Task: estimate the optPBE-vdW result for neutral chromium on the lithium site in a sheet of LiCrBr4 (cell size N_atoms = 36).
Answer: work function 5.36 eV

Task: estimate the r²SCAN result for a (0001) film of Zr3In (thickness ≈ 10 Å).
Answer: work function 4.08 eV

Q: What does vdW-DF give for the (100) surface plane of VRh (Cmmm) (14.4 Å thick)?
A: The work function is 4.19 eV.

Task: estimate the GGA-PBEsol result for the (10-10) surface of Sc6WSb2 (P-62m) (13.1 Å film).
Answer: work function 3.19 eV

Q: What does HSE give for the (101) surface plane of RuRh4Al5 (P4/mmm) (11.7 Å thick)?
A: The work function is 3.77 eV.

Q: What does r2SCAN+SOC give for the (100) surface of Zr4PtCu (I422) (13.3 Å film)?
A: The work function is 3.23 eV.

Task: estimate the r2SCAN+rVV10 result for the (100) surface plane of HfNiSi2 (P4/nmm) (3.7 Å thick).
Answer: work function 4.61 eV

Task: estimate the HSE result for the (100) surface plane of Sr2NiH5 (I4mm) (7.8 Å thick).
Answer: work function 2.28 eV

Q: What does optB88-vdW give for the (001) surface of IrRh2 (I41/amd) (17.1 Å film)?
A: The work function is 5.27 eV.

Q: What does r2SCAN+D3(BJ) give for the (100) surface plane of La4In2O (I4/mmm) (9.8 Å thick)?
A: The work function is 2.62 eV.

Q: What does BEEF-vdW give for the (110) surface plane of VSnO4 (I41md) (13.9 Å thick)?
A: The work function is 5.77 eV.

Task: estimate the GGA-PBEsol result for the (110) surface plane of Ag3Cu7 (P4/mmm) (4.0 Å thick).
Answer: work function 4.63 eV

Task: estimate the r²SCAN result for the (001) surface plane of Ti3MoIr (Cmcm) (4.4 Å thick).
Answer: work function 4.32 eV

Task: estimate the r2SCAN+SOC result for the (110) surface plane of HfZrCSi (P4/mmm) (7.5 Å thick) (remark: doubtful).
Answer: work function 4.68 eV

Q: What does HISS give for a (010) film of Hf5TaC6 (approximately 15 Å thick, {110} in cubic notation, with silicon replacing the outermost carbon)?
A: The work function is 4.95 eV.

Q: What does r2SCAN+SOC give for the (10-10) surface of Sc2AuAl3 (P63/mmc) (9.3 Å film)?
A: The work function is 3.55 eV.

Task: estimate the DFT-LDA result for the (110) surface plane of USeTe (Pnma) (3.7 Å thick).
Answer: work function 4.86 eV

Task: estimate the GGA-PBEsol result for the (101) surface of La2BiTe (I41/amd) (11.6 Å film).
Answer: work function 3.35 eV

Task: estimate the HSE result for the (001) surface plane of InAl8 (I4/mmm) (8.0 Å thick).
Answer: work function 4.28 eV

Task: estimate the r²SCAN result for the (10-10) surface plane of PtAg (P-3m1) (9.6 Å thick) (remark: doubtful: the cells may differ in a second way, such as a distortion that only some of them made, so their differences needn't come from the stated change).
Answer: work function 4.92 eV

Task: estimate the r2SCAN+SOC result for the (100) surface plane of Ca2Sc2Sb2P (I4/mmm) (4.8 Å thick).
Answer: work function 2.88 eV

Q: What does HSE give for the (110) surface plane of Ru2RhAl3 (P4/mmm) (4.2 Å thick)?
A: The work function is 4.76 eV.

Task: estimate the r²SCAN result for a (110) film of RhPt2Al3 (thickness ≈ 8 Å, Ru substituted for the outermost Al) (remark: doubtful).
Answer: work function 4.85 eV

Q: What does HSE give for a (10-10) film of TiCr2 (thickness ≈ 8 Å, Mo substituted for the outermost Cr)?
A: The work function is 3.98 eV.